DFT results

Q: What does harmonic transition-state theory on rev-vdW-DF2 give for the splitting of surface-bound HCOOH into surface-bound COOH and H on the iridium (111) surface already carrying 1.2 ethylcyclopentadienyl ligands per square nanometer (1.61 nm² cell) (remark: this method missed its lab check on clean surfaces' barriers)?
A: The lg(k_fwd/s⁻¹) at 200 °C is 6.0, the lg(k_fwd/s⁻¹) at 300 °C is 7.0, the lg(k_fwd/s⁻¹) at 400 °C is 7.7 and the log10(k_rev/s⁻¹) at 300 °C, per site at unit coverages is 0.6.

Task: estimate the optB88-vdW on rev-vdW-DF2 geometries result for an ordered monolayer of the phosphonic acid C12H27O3P (R-PO(OH)2 → RPO3H* + ½ H2, R = dodecyl) on bare Nb(110) substrate (3.72 molecules per nm², 2 per cell) (remark: not checked against measurements).
Answer: reaction energy per molecule relative to the uncoated surface and gas-phase molecules (negative = favorable) -4.58 eV

Q: What does HISS give for substitutional Cl on the O site in amorphous Ga-Zn-O (Ga:Zn = 5:1) (at an O site originally bonded to Ga at 1.83 Å, Ga at 1.84 Å, Ga at 1.92 Å) (remark: a learned potential made the glass; not checked against measurements; one site in one model)?
A: The Fermi level, counted upwards from the conduction band minimum, at which the ion takes two electrons and parts into a neutral O vacancy and a distant ion (charge +1) is -1.00 eV.

Q: What does RPBE on r2SCAN geometries give for the Y_Ta defect in Ta4N5 (I4/m) (remark: not checked against measurements)?
A: The Y impurity formation energy, referenced to bulk Y and bulk Ta is -0.33 eV.

Task: estimate the LAK ΔSCF on r2SCAN geometries result for a Ti atom (bonded to 4 N at 1.93 to 2.19 Å and 1 C at 2.08 Å; bonded to the added C; 0.3 Å into the electrode from the electrode's outer plane) at C on O's site (1.0 Å outside the electrode's outer plane) in a stack of monoclinic HfO2(010) between TiN(001) electrodes with 7.5 more O per nm² (remark: atoms' shifts narrowly missed their lab check; one small model of the interface; includes a wider rearrangement of the stack; atoms move off their sites).
Answer: ΔE_B(Ti 2p) relative to the same atom in the defect-free system -0.45 eV

Task: estimate the DFT (r2SCAN) result for the Cr_Hf defect in ordered Hf0.5Zr0.5O2 (Pc) (net spin 3 μB at charge -1 and 4 μB at charge -2).
Answer: mass-weighted displacement ΔQ between charge states -1 and -2 2.53 amu^½ Å and largest atomic displacement between the -1 and -2 charge states 0.32 angstrom

Task: estimate the DFT (r2SCAN) result for a free-standing (0001) slab, 1.08 nm thick, of osmium (Os) (P6_3/mmc) (5 atomic layers, with 7.7 H atoms/nm² adsorbed in an ordered layer on the top face, 300 K, current along [11-20]) (remark: not checked against measurements).
Answer: ballistic conductance per unit width at E − E_F = -0.2 eV 16.2 G₀/nm, ballistic conductance per unit width at E − E_F = -0.1 eV 18.0 G₀/nm, ballistic conductance per unit width at E − E_F = +0.1 eV 18.1 G₀/nm and ballistic conductance per unit width at E − E_F = +0.2 eV 18.3 G₀/nm

Task: estimate the hybrid DFT (HSE06) result for H_i defect near the interface of nitrided SiO2 on the (11-20) face of 4H-SiC (0.2 Å into the 4H-SiC from interface 1, bonded to 1 N at charge +1, bonded to 1 Si at charge -1) (remark: one site in one model; this method missed its lab check).
Answer: Hubbard U of the defect level, U_eff, with q = 0 as the middle charge state -2.87 eV

Q: What does RPBE ΔSCF on r2SCAN+rVV10 geometries give for a surface Ta atom (bonded to H and 3 N, and to O of the adsorbate; level with the adsorbate-free surface's top heavy atom) beside reacted acetic acid (split into C2H3O (on Ta), O (on Ta) and H (on Ta)) on bare θ-TaN(0001), ending in Ta (coverage 1.12 per nm²) (remark: its lab check passed, but had no case like this; the surface is metastable, as it has a lower form; its calibration, in a metal, may not carry over; other products may be lower)?
A: The Ta 4f7/2 binding energy (referenced to the Fermi level, calibrated to one measured line) is 23.06 eV.

Task: estimate the DFT (LDA) result for AlN:Li,Hf (8.33 and 16.7 cat%, respectively), layered hexagonal structure with the layers fixed flat (stress-free, one quasi-random Al36Hf8Li4N48 cell) (remark: not checked against measurements).
Answer: energy relative to the wurtzite-type (B4) structure 60.9 meV per formula unit

Q: What does ωB97X-D3(BJ) give for the product complex of the gas-phase ligand exchange Cu(iPr-amd) + BCl3 → CuCl + BCl2N(C(CH3)(NCH(CH3)2))(CH(CH3)2) (singlet; iPr-amd: N,N'-diisopropylacetamidinate)?
A: The B–N distance (bond formed in the reaction) is 1.56 angstrom and the Mayer bond order of the new B–N bond made by the reaction is 1.71.

Q: What does HSE06 on r2SCAN geometries give for an ordered alloy with oxygen at a site fraction x = 1/8 on the nitrogen sublattice of aluminum nitride (AlN) (P6_3mc) (wurtzite structure, neutral Al8N7O cell of symmetry Cm, in shear on (10-10) along [-12-10], other stresses relaxed) (remark: not checked against measurements; the cell distorts with no load, and only one orientation of that was followed; earlier instabilities weren't tested)?
A: The estimated ideal shear strength (ISS) at the peak strain from r2SCAN is 17.3 GPa.